Computed values

Crystal & Symmetry & Method & Result \\
\hline
tetragonal InVSc₂C & P4/mmm & r2SCAN & unscreened Drude plasma energy 2.15 eV; lowest bare plasma energy over all polarisations 2.04 eV; lowest plasmon excitation energy 14.51 eV; solar absorptance of an opaque sample 52 %; visible light transmission (VLT) through a 10 nm film 24 %; spectral width of the indefinite-permittivity range 0.00 eV \\
trigonal Sn₂Cu₂HfSc & P3m1 & r2SCAN & imaginary dielectric function ε2 (interband only) at 0.5 eV 14; imaginary dielectric function ε2 (interband only) at 0.75 eV 15; imaginary dielectric function ε2 (interband only) at 1 eV 20; imaginary dielectric function ε2 (interband only) at 1.25 eV 19; imaginary dielectric function ε2 (interband only) at 1.5 eV 21; imaginary dielectric function ε2 (interband only) at 2 eV 23 \\